{"formula": "LaPb₂NbO₆", "sg": "P4/mmm, #123", "xc": "r2SCAN", "mean distance to the nearest neighbour [Å]": 2.251, "lattice constant a [Å]": 4.345, "lattice constant c [Å]": 8.590, "mean distance from the La site to its 6 nearest neighbours [Å]": 2.251}
{"formula": "NaGaSSe", "case": "freestanding sheet, same cell size and shape as InGaSSe", "xc": "PBE", "mean distance to the nearest neighbour [Å]": 2.648, "height between the outermost atoms [Å]": 5.936, "mean distance from the Na site to its 4 nearest neighbours [Å]": 2.919}
{"formula": "BaZrS₃", "sg": "P6₃/mmc, #194", "case": "same cell size and shape as BaZrSe₃", "xc": "PBE", "mean distance to the nearest neighbour [Å]": 2.795, "mean distance from the S site to its 2 nearest neighbours [Å]": 2.592}
{"formula": "Ag3LiS2", "sg": "Ibam", "case": "+1.5% uniaxial strain along [100], other dimensions held", "xc": "PBEsol", "mean distance to the nearest neighbour [Å]": 2.361, "shortest distance from Li to its first shell of neighbours [Å]": 2.436, "longest distance from Li to its first shell of neighbours [Å]": 2.436}